First-principles data

Within PBE, beta-MgPd3 [Pm-3m] is found to have an average DOS within approximately ±0.2 eV of the Fermi level of 0.982 states/eV per atom and an average band velocity magnitude at EF of 3.577 10⁵ m/s.
The (100) surface of PdNiGe2 [Pmn21] (7.0 Å film) was studied in r2SCAN, where its average DOS within approximately ±0.2 eV of the Fermi level equals 0.447 states/eV per atom.
The (1 1 1) facet of L12 Ag3In (slab thickness = 7.3 Å) was studied in LDA (VWN), where its average DOS within approximately ±0.2 eV of the Fermi level equals 0.465 states/eV per atom.
Within LDA, the (11-20) facet of FePdSi4 [R-3m] (slab thickness = 3.8 Å) is found to have an average DOS within approximately ±0.2 eV of the Fermi level of 0.571 states/eV per atom, a DOS spin polarization near EF of -20.90 % and a largest atomic spin magnetic moment of 0.512 Bohr magnetons.
Within vdW-DF-cx, the (0 0 1) facet of AgAl3 [C2/m] (slab thickness = 5.0 Å) (remark: doubtful) is found to have an average DOS within approximately ±0.2 eV of the Fermi level of 0.364 states/eV per atom.
A free-standing 2D crystal of 1T-TiSe2 (3L) was studied in LDA (VWN), where its average DOS within approximately ±0.2 eV of the Fermi level equals 0.319 states/eV per atom.
Zr2CSn MAX phase [P6_3/mmc] was studied in PBEsol, where its average DOS within approximately ±0.2 eV of the Fermi level equals 0.387 states/eV per atom.
Within PBEsol, the (10-10) surface of Zr2AlN [P63/mmc] (5.6 Å film) is found to have an average DOS within approximately ±0.2 eV of the Fermi level of 0.754 states/eV per atom.
The (1 0 0) facet of Ta2Ga3 [P4/m] (slab thickness = 16.0 Å) was studied in PBE, where its average DOS within approximately ±0.2 eV of the Fermi level equals 0.506 states/eV per atom.
Within PBE, the (1 1 0) facet of AuInSn [I4mm] (slab thickness = 11.6 Å) is found to have an average DOS within approximately ±0.2 eV of the Fermi level of 0.416 states/eV per atom.
The (11-20) facet of Ge4SiC3 [P3m1] (slab thickness = 5.0 Å) was studied in PW91, where its average DOS within approximately ±0.2 eV of the Fermi level equals 0.268 states/eV per atom.
Within LDA, TiVGe2Si2 [C2] is found to have an average DOS within approximately ±0.2 eV of the Fermi level of 0.360 states/eV per atom.
Within PBE, the (0 1 0) facet of HfZrNiP [P2_1/m] (slab thickness = 5.4 Å) is found to have an average DOS within approximately ±0.2 eV of the Fermi level of 1.179 states/eV per atom.
A free-standing 2D crystal of HfSeTe [P3m1] (2L) was studied in LDA, where its average DOS within approximately ±0.2 eV of the Fermi level equals 0.233 states/eV per atom.
The (110) surface of B2 CoGa [Pm-3m] (12.2 Å film) was studied in r2SCAN+rVV10, where its average DOS within approximately ±0.2 eV of the Fermi level equals 0.552 states/eV per atom.
Within r2SCAN, the (1 1 0) facet of Ni2GaAl [Fm-3m] (slab thickness = 4.1 Å) is found to have an average DOS within approximately ±0.2 eV of the Fermi level of 0.709 states/eV per atom.
Within PBEsol, the (010) surface of PtNiGe2 [Pmc21] (12.1 Å film) is found to have an average DOS within approximately ±0.2 eV of the Fermi level of 0.564 states/eV per atom.
Within PBE, the (1 1 0) facet of L10 NiCu (slab thickness = 10.5 Å) (remark: doubtful) is found to have an average DOS within approximately ±0.2 eV of the Fermi level of 1.436 states/eV per atom.
Within PBEsol, the (010) surface of InSn [C2/m] (8.5 Å film) is found to have an average DOS within approximately ±0.2 eV of the Fermi level of 0.619 states/eV per atom.
Within PBEsol, a (11-20) film of WTiC2 (about 8 Å thick ({110} on the underlying cubic axes)) is found to have an average DOS within approximately ±0.2 eV of the Fermi level of 0.510 states/eV per atom.
Within LDA, Ti2VC3 [Immm] is found to have an average DOS within approximately ±0.2 eV of the Fermi level of 0.330 states/eV per atom.
The (10-10) facet of RuIr2NiAl4 [R-3m] (slab thickness = 4.8 Å) was studied in PBEsol, where its average DOS within approximately ±0.2 eV of the Fermi level equals 0.735 states/eV per atom.
Within LDA, B20 NiSi is found to have an average DOS within approximately ±0.2 eV of the Fermi level of 0.327 states/eV per atom.
A (10-10) surface slab of Ta2GaC (approximately 8 Å thick, indexed in the unit cell of the ordered structure) was studied in PBE, where its average DOS within approximately ±0.2 eV of the Fermi level equals 0.581 states/eV per atom.